{"formula": "BaIn2P2", "sg": "C2/m", "xc": "r²SCAN", "compression modulus [GPa]": 53}
{"formula": "TiNi3Al4", "sg": "I4/mmm", "xc": "SevenNet-0 (machine-learned potential)", "compression modulus [GPa]": 153}
{"formula": "AlPS4 (aluminium thiophosphate)", "sg": "C2/m", "xc": "rVV10", "compression modulus [GPa]": 33}
{"formula": "ZrRhAg2", "sg": "I4/mmm", "xc": "PBEsol", "compression modulus [GPa]": 162}
{"formula": "ordered Cd0.5Zn0.5SiAs2", "sg": "I-4", "xc": "r²SCAN", "compression modulus [GPa]": 72}
{"formula": "Ba2AgCu", "sg": "P21/m", "xc": "PBEsol", "compression modulus [GPa]": 22}
{"formula": "Co3Ag3Cu", "sg": "R3m", "xc": "PET-OMat-S (machine-learned potential)", "compression modulus [GPa]": 126}
{"formula": "Ti6Nb3Fe2Co", "sg": "Cmmm", "xc": "r²SCAN", "remark": "doubtful", "compression modulus [GPa]": 146}
{"formula": "NiAgAl3", "sg": "R3m", "xc": "PBEsol", "compression modulus [GPa]": 108}
{"formula": "PtPd5GeSi2", "sg": "Amm2", "xc": "PBEsol", "compression modulus [GPa]": 197}
{"formula": "Na3VBr6", "sg": "C2", "xc": "PET-OMat-S (machine-learned potential)", "compression modulus [GPa]": 9}
{"formula": "TaTiNi10", "sg": "C2/m", "xc": "SevenNet-0 (machine-learned potential)", "compression modulus [GPa]": 217}
{"formula": "Sr2Ag6Sn", "sg": "P-3m1", "xc": "PBEsol", "compression modulus [GPa]": 65}
{"formula": "Sr2AuIn3", "sg": "Cm", "xc": "PBEsol", "compression modulus [GPa]": 47}
{"formula": "BaIrGe", "sg": "P4/nmm", "xc": "MACE-MPA-0 (machine-learned potential)", "compression modulus [GPa]": 27}
{"formula": "ScMnGe", "sg": "Pnma", "xc": "MACE-MPA-0 (machine-learned potential)", "remark": "not the ground state", "compression modulus [GPa]": 88}
{"formula": "Ir2Co3", "sg": "I4/mmm", "xc": "r²SCAN", "remark": "doubtful", "compression modulus [GPa]": 264}
{"formula": "Hf4GaSi", "sg": "I422", "xc": "PET-MAD-S 1.6 (machine-learned potential)", "compression modulus [GPa]": 113}
{"formula": "RbKMgH4", "sg": "I4mm", "xc": "PET-MAD-S 1.6 (machine-learned potential)", "compression modulus [GPa]": 22}
{"formula": "SrTaIr", "sg": "P4/nmm", "xc": "PBEsol", "compression modulus [GPa]": 65}
{"formula": "NiAl2O4", "sg": "Fd-3m", "xc": "SevenNet-l3i5 (machine-learned potential)", "compression modulus [GPa]": 202}
{"formula": "Ti2V6C4As3P", "sg": "Cm", "xc": "PET-OMat-S (machine-learned potential)", "compression modulus [GPa]": 189}
{"formula": "Co5Pt2Ni", "sg": "R3m", "xc": "EAM (force field)", "compression modulus [GPa]": 186}
{"formula": "Sr3HfAl2O9", "sg": "P-3m1", "xc": "MACE-MPA-0 (machine-learned potential)", "compression modulus [GPa]": 153}